1. beta-bismuth(III) fluoride: r²SCAN crystallographic density Dx 7.94 g/cm³, decomposition energy (negative if stable) -314 meV atom⁻¹, atomization energy per atom 3.84 eV per atom [measured: BiF3 (phase not stated): density = 7.9 g/cm³, cohesive energy = 3.47 eV per atom (heats of formation)]
2. Cs2Cu3Si3P6 (space group R32): r²SCAN crystallographic density Dx 4.24 g/cm³, atomization energy per atom 3.68 eV per atom, DOS at the Fermi level 0.29 per eV per atom
3. Cs₃CoBr₅ (space group I4/mcm, no. 140): PBE crystallographic density Dx 3.80 g/cm³, decomposition energy (negative if stable) 1 meV atom⁻¹, atomization energy per atom 2.93 eV per atom
4. MnCrTe₂ (space group Pmma, no. 51): PBE crystallographic density Dx 6.52 g/cm³, decomposition energy (negative if stable) 119 meV atom⁻¹, atomization energy per atom 3.26 eV per atom, DOS at the Fermi level 0.53 per eV per atom
5. Ba₂HfSnO₆ (space group Fm-3m, no. 225): r²SCAN crystallographic density Dx 7.75 g/cm³, decomposition energy (negative if stable) -8 meV atom⁻¹, atomization energy per atom 6.15 eV per atom
6. Mn₅N₂ (space group I4/mmm, no. 139): r²SCAN crystallographic density Dx 6.27 g/cm³, atomization energy per atom 4.07 eV per atom, DOS at the Fermi level 0.346 per eV per atom [measured: Mn5N2 (phase not stated): density = 6.21 g/cm³ (X-ray density)]
7. Cs₂FeVF₆ (space group Fm-3m, no. 225): r²SCAN+U crystallographic density Dx 5.16 g/cm³, decomposition energy (negative if stable) 59 meV atom⁻¹
8. RbAgCrO₄ (space group P31c, no. 159): r²SCAN crystallographic density Dx 4.01 g/cm³, decomposition energy (negative if stable) 24 meV atom⁻¹, atomization energy per atom 4.28 eV per atom
9. GdNiIr₄ (space group P6₃/mmc, no. 194): r²SCAN crystallographic density Dx 16.42 g/cm³, decomposition energy (negative if stable) 51 meV atom⁻¹, atomization energy per atom 6.56 eV per atom, DOS at the Fermi level 0.89 per eV per atom
10. Tm₃GeO (space group Pm-3m, no. 221): PBE crystallographic density Dx 10.15 g/cm³, decomposition energy (negative if stable) 300 meV atom⁻¹, DOS at the Fermi level 0.91 per eV per atom
11. Ho5Tl3 (space group Pnma): r²SCAN crystallographic density Dx 10.56 g/cm³, decomposition energy (negative if stable) 47 meV atom⁻¹, DOS at the Fermi level 0.52 per eV per atom
12. Li₂PtBr₅ (space group P-1, no. 2): r²SCAN+rVV10 crystallographic density Dx 5.15 g/cm³, atomization energy per atom 3.10 eV per atom
13. Pu2C3-type dicerium tricarbide: PBE crystallographic density Dx 7.06 g/cm³, decomposition energy (negative if stable) -71 meV atom⁻¹, atomization energy per atom 6.72 eV per atom, DOS at the Fermi level 0.95 per eV per atom [measured: density = 6.969 g/cm³ (X-ray density)]
14. cesium scandium double molybdate (space group P-3m1, no. 164): r²SCAN crystallographic density Dx 3.46 g/cm³, decomposition energy (negative if stable) -35 meV atom⁻¹, atomization energy per atom 5.82 eV per atom
15. scandium chromite (space group R-3, no. 148): r²SCAN+U crystallographic density Dx 4.50 g/cm³, decomposition energy (negative if stable) 51 meV atom⁻¹
16. VRh₃Ge₂ (space group Pmn2₁, no. 31): r²SCAN crystallographic density Dx 9.86 g/cm³, decomposition energy (negative if stable) 36 meV atom⁻¹, atomization energy per atom 5.30 eV per atom, DOS at the Fermi level 0.54 per eV per atom
17. magnesium dimolybdate (space group P4₂/m, no. 84): PBE crystallographic density Dx 1.50 g/cm³, decomposition energy (negative if stable) 61 meV atom⁻¹, atomization energy per atom 5.73 eV per atom
18. NaCuTe (space group P4/nmm, no. 129): r²SCAN crystallographic density Dx 5.26 g/cm³, decomposition energy (negative if stable) 34 meV atom⁻¹, atomization energy per atom 3.00 eV per atom
19. K₂NiC₂ (space group P-3m1, no. 164): r²SCAN+rVV10 crystallographic density Dx 2.45 g/cm³, decomposition energy (negative if stable) 101 meV atom⁻¹, atomization energy per atom 4.35 eV per atom
20. Hg3Te2Cl2 (space group I213): r²SCAN+rVV10 crystallographic density Dx 7.63 g/cm³, decomposition energy (negative if stable) -59 meV atom⁻¹, atomization energy per atom 1.96 eV per atom [measured: density = 7.12 g/cm³ (powder)]
21. BaSrTc₂O₆ (space group P4/mmm, no. 123): r²SCAN crystallographic density Dx 6.72 g/cm³, decomposition energy (negative if stable) 6 meV atom⁻¹, atomization energy per atom 5.76 eV per atom
22. RbLiBeCl₄ (space group Ama2, no. 40): PBE crystallographic density Dx 2.09 g/cm³, decomposition energy (negative if stable) -4 meV atom⁻¹, atomization energy per atom 3.47 eV per atom
23. Ta₃Cl₇ (space group Cmce, no. 64): r²SCAN crystallographic density Dx 5.55 g/cm³, decomposition energy (negative if stable) 12 meV atom⁻¹, atomization energy per atom 4.80 eV per atom
24. La₂CeO₄Te (space group P4/mmm, no. 123): PBE crystallographic density Dx 6.65 g/cm³, decomposition energy (negative if stable) 26 meV atom⁻¹, atomization energy per atom 6.60 eV per atom